Relaxed structures from a DFT study of the reaction HCOOH* → HCOO* + H* on Mo(321) precovered with 3.6 N(CH3)2 per nm²

They can include metastable forms and reference structures, such as a clean host or a free molecule. Learned potentials proposed many of the starting structures, and made any amorphous part.

A slab (C8H24Mo66N4), relaxed in rev-vdW-DF2 with the first 30 atoms held:
102
Lattice="9.9571 0 0 -1.9914 11.1768 0 0 0 25" pbc="T T F"
Mo 0 0 6
Mo 7.966 1.863 6
Mo 5.974 3.726 6
Mo 3.983 5.588 6
Mo 1.991 7.451 6
Mo 0 9.314 6
Mo 2.987 0.532 6.841
Mo 0.996 2.395 6.841
Mo 8.961 4.258 6.841
Mo 6.97 6.121 6.841
Mo 4.978 7.983 6.841
Mo 2.987 9.846 6.841
Mo 5.974 1.065 7.683
Mo 3.983 2.927 7.683
Mo 1.991 4.79 7.683
Mo 0 6.653 7.683
Mo 7.966 8.516 7.683
Mo 5.974 10.379 7.683
Mo 8.961 1.597 8.525
Mo 6.97 3.46 8.525
Mo 4.978 5.322 8.525
Mo 2.987 7.185 8.525
Mo 0.996 9.048 8.525
Mo -0.996 10.911 8.525
Mo 3.983 0.266 9.366
Mo 1.991 2.129 9.366
Mo 0 3.992 9.366
Mo 7.966 5.854 9.366
Mo 5.974 7.717 9.366
Mo 3.983 9.58 9.366
Mo 6.993 0.808 10.211
Mo 4.993 2.677 10.219
Mo 3.001 4.53 10.225
Mo 1.019 6.397 10.211
Mo -0.981 8.265 10.219
Mo 6.984 10.118 10.226
Mo 0.043 1.31 11.075
Mo 8 3.168 11.06
Mo 6.006 5.036 11.064
Mo 4.026 6.898 11.075
Mo 2.026 8.756 11.059
Mo 0.032 10.624 11.063
Mo 4.979 0.014 11.814
Mo -0.995 5.602 11.814
Mo 2.997 1.884 11.914
Mo 0.994 3.754 11.885
Mo 6.98 7.472 11.914
Mo 4.977 9.343 11.885
Mo 7.96 0.479 12.784
Mo 5.967 2.338 12.765
Mo 3.96 4.227 12.805
Mo 1.987 6.067 12.783
Mo -0.007 7.926 12.764
Mo 7.943 9.816 12.803
Mo 6.973 4.837 13.441
Mo 3.007 8.573 13.449
Mo 0.998 10.425 13.44
Mo 0.985 1.138 13.467
Mo 8.98 2.986 13.45
Mo 4.969 6.726 13.468
Mo 3.991 1.513 14.27
Mo 0.012 5.3 14.303
Mo 7.976 7.103 14.27
Mo 3.995 10.889 14.303
Mo 1.998 3.445 14.474
Mo 5.981 9.033 14.474
N 3.258 2.479 16.011
H 4.68 4.055 16.034
H 2.486 6.156 16.043
N 7.256 8.083 16.009
H -1.276 9.656 16.002
H 8.453 0.559 16.059
N 1.021 4.62 16.052
N 4.997 10.2 16.053
H 1.823 0.987 16.495
H 5.83 6.592 16.519
H -0.331 3.067 16.571
H 3.643 8.643 16.556
C 7.71 0.113 16.737
C 4.242 3.316 16.72
C 1.745 5.714 16.726
C 8.247 8.926 16.701
C 2.626 1.565 16.977
C 0.141 3.951 17.026
H 1.048 6.514 17.047
C 6.634 7.178 16.989
C 4.112 9.524 17.018
H 7.011 0.911 17.06
H 5.062 2.691 17.126
H -0.887 8.303 17.106
H 3.37 0.85 17.382
H -0.661 4.633 17.369
H 7.383 6.47 17.397
H 3.308 10.204 17.362
H 3.769 3.842 17.571
H 2.261 5.339 17.631
H 7.783 9.462 17.55
H 6.229 10.908 17.641
H 2.202 2.124 17.831
H 6.215 7.746 17.84
H 0.714 3.634 17.917
H 4.68 9.202 17.911
